diamond cubic Si (space group Fd-3m), Pt on Si's site next to Se on Si's site, net spin 0 μB at charge +2 and 1 μB at charge +1 by HISS + one-dimensional multiphonon theory with HSE06 coupling (remark: such values missed their lab check badly, and real capture can be far faster) => hole capture cross section by direct multiphonon emission at 300 K for the defect in charge state +1 3.1e-17 cm²
a bilayer of GaSe-type GaInS2 (S-In-Ga-S from the bottom) on ZrS2 in AbC CbbC stacking, sites lettered from the bottom, anions in capitals, strained to a common lattice by optB86b-vdW (remark: not checked against measurements) => energy relative to AbC AccA stacking 70.87 meV per unit cell, vertical distance between the nearest atomic planes of adjacent layers 3.519 Å, potential step ΔV (upper minus lower vacuum) 481.1 mV
SiOₓ glass (x = 1.5, simulated as Si44O66), reaction Si-O + H2 → Si-H + H-O of one molecule with one Si-O bond, host alone without the guest molecule, one representative 1.6 Å bond in a 156° Si–O–Si linkage, with 4 O ligands on the Si to be attacked and 2 Si on the leaving O by r2SCAN+rVV10 (remark: the glass is a bond-switching model) => attacked-Si Bader charge 3.27 e, partial charge (Bader) on the leaving O -1.64 e
α-AlF3(01-12) at its sixfold site, top Al atom (originally bonded to 6 F) carrying 1 OiPr (the surface has 1 F fewer), 1.92 nm² cell by r2SCAN+rVV10 => Bader charge of the Al atom 2.65 e, total net charge on the ligands (Bader) -0.80 e, outward displacement of the Al atom 0.02 Å, shortest surface bond of the Al atom 1.85 Å, number of unbroken bonds between the Al atom and the surface 4
the reaction 7 Al(C2H5)3(g) + [NiCl2]2(g) → Ni2Al3(s) + 4 Al(C2H5)2Cl(g) + 13 C2H4(g) + 13/2 H2(g) by rev-vdW-DF2 (remark: this method missed its lab check, putting depositions too far uphill) => electronic energy of reaction 1.78 eV, ΔrG at 200 °C, pi = 1 bar for every gas -9.09 eV, ΔrG at 300 °C, pi = 1 bar for every gas -10.98 eV, ΔrG at 400 °C, pi = 1 bar for every gas -12.86 eV
an extra Ru atom in amorphous Y2O3, charge 0, mean over cells by HSE06 on r2SCAN geometries (remark: not checked against measurements; a learned potential made the glass; an electronic state is unsure; a lower path may be missing) => activation barrier for moving 10 Å from the ground-state site 2.85 eV
the gas-phase dissociative ionization e⁻ + Ge(GeH3)Cl3 → GeCl3⁺ + GeH3 + 2 e⁻ by CCSD(T)//ωB97X-D3(BJ) (remark: not checked against measurements) => reaction threshold energy from thermochemistry at 0 K 11.39 eV
S_O near the amorphous HfO2/MoS2 monolayer heterointerface, 3-coordinated site (all Hf) in amorphous HfO2, 6.0 Å away from interface 1 by HSE06+D3(BJ) (remark: one site in one model; this method missed its lab check) => ε(+2/0) − E_VBM (monolayer MoS2) 1.03 eV, (+2/0) transition level below the conduction band minimum of monolayer MoS2 1.09 eV, thermodynamic transition level ε(+2/0) relative to the valence band maximum of amorphous HfO2 1.90 eV, E_CBM(a-HfO2) − ε(+2/0) 3.66 eV
otherwise H-terminated Si(111), reaction F* + H* → HF(g) (recombinative desorption) at two neighbouring top atoms (Ge-F and Ge-H), lateral cell area of 1.15 nm² by transition-state theory on rev-vdW-DF2//r2SCAN+rVV10 (remark: r2SCAN+rVV10 missed its lab check on barriers; a state with two lone dangling bonds may have a lower, spin-polarized form; the products lie above the transition state) => decadic logarithm of the kinetic constant for passing over the barrier, k in s⁻¹, at 400 °C 1.5, decadic logarithm of the kinetic constant for passing over the barrier, k in s⁻¹, at 600 °C 4.2, decadic logarithm of the kinetic constant for passing over the barrier, k in s⁻¹, at 800 °C 5.8, decadic logarithm of the kinetic constant for passing over the barrier, k in s⁻¹, at 1000 °C 7.0
the reaction OCHC(C)CHO* → CHC(C)CHO* + O* on Ir(100) by rev-vdW-DF2 (remark: this method missed its lab check) => reaction barrier measured from the adsorbed reactant 1.50 eV
5-atom Mn cluster on Ru(0001) covered by a full monolayer of H in fcc hollow sites, unreacted on the surface by PBEsol (remark: the same calculation in r2SCAN+rVV10 missed its lab check; a larger cell may hold a lower, longer shape; rests on an intact structure that is metastable against reacting with the surface) => relative energy of the upright or heaped isomer with respect to the flat-lying isomer 0.43 eV
monoclinic zirconium oxide (space group P21/c, No. 14), Hf atom occupying a Zr lattice site next to a C atom occupying an O lattice site, charge -1, spin 1/2, on the O site with 4 Zr at a mean 2.21 Å, about C1 symmetry, nucleus: Hf with 6 O at 2.08 to 2.25 Å and 1 C at 2.23 Å, part of the defect, 2.23 Å from the atom with the most spin by HSE06 (remark: this charge is never the stable one) => spin-up minus spin-down electron count in the atom's Voronoi cell -0.002 electrons, Ns↑ − Ns↓ in the atom's PAW sphere -0.001 electrons, p-projected spin magnetization within the atom's PAW sphere -0.001 electrons, Nd↑ − Nd↓ in the atom's PAW sphere -0.004 electrons
the reaction SiH3N(CH3)2* → SiH2N(CH3)2* + H* on Ni-terminated δ-Ni2Si(100) (axes b < a < c) precovered with 2.9 PF3 per nm², 1.05 nm² cell by r2SCAN+rVV10//rev-vdW-DF2 (remark: the same calculation in rev-vdW-DF2 missed its lab check on clean surfaces' barriers; the layer rearranges into a higher form than its reference, and a lower one may exist) => apparent activation energy relative to the gas-phase reactant -2.11 eV, ΔETS relative to the clean surface (gas-phase reference for both) 0.32 eV
amorphous In-Ga-Zn oxide (In:Ga:Zn = 1:4:1), Ga atom (bonded to 4 O; 2.42 Å from the defect) at interstitial H (charge +1; as a hydroxyl; nearest metals Ga at 2.4 Å, Ga at 2.4 Å, Ga at 2.8 Å, Zn at 3.0 Å and Ga at 3.1 Å) by r²SCAN (remark: such values missed their lab check; a learned potential made the glass; the sign means little, as η is near 1) => ⁷¹Ga quadrupolar coupling constant C_Q 16.4 MHz, electric field gradient asymmetry parameter 0.91
alpha-quartz silicon dioxide, S atom occupying an O lattice site next to a C atom occupying a Si lattice site, charge -1, spin 1/2, about C1 symmetry, nucleus: C with 3 O at 1.33 to 1.36 Å, part of the defect and with the most spin by HSE06 (remark: a lower, rearranged state exists) => ¹³C Fermi contact term a 457 MHz, ¹³C anisotropic hyperfine parameter b (A∥ = a + 2b) 69.3 MHz, spin-up minus spin-down electron count in the atom's Voronoi cell 0.654 electrons, Ns↑ − Ns↓ in the atom's PAW sphere 0.070 electrons, p-projected spin magnetization within the atom's PAW sphere 0.338 electrons
α-PbO2-type TiO2 with 1 La for Ti and 1 P for Ti in 16 formula units, lowest arrangement found, stress-free by LDA (remark: the same calculation in r2SCAN+rVV10 missed its lab check; the rutile cell is partly reconstructed; the rutile cell can't hold a distortion that may lower it; the α-PbO2-type cell is partly reconstructed; these methods wrongly put other TiO2 phases below rutile; the α-PbO2-type cell's phonons weren't tested) => energy relative to rutile -68.9 meV per formula unit